crystal & space group & theory & net magnetic moment [μB per atom] \\
\hline
orthorhombic Mg$_{5}$NbRh$_{4}$ & Cmmm, no. 65 & r2SCAN meta-GGA & 0.0 \\